Simulation summary

hexagonal BaAg₂ in P6/mmm
functional: mBEEF
formation energy: -0.38 eV atom⁻¹

cubic TaIrCo₄ in F4̄3m
functional: MACE-MPA-0 (machine-learned potential)
lowest optical phonon frequency at Γ (imaginary shown as negative): 74.33 cm-1

rhombohedral Sc₄Co₃ in R3̄m
functional: SOGGA11
formation energy: -0.31 eV atom⁻¹

triclinic Y₆PbGe₃Si₄ in P1, -1.5% (001) biaxial strain
functional: MACE-MPA-0 (machine-learned potential)
mean atomic volume: 22.1 Å3/atom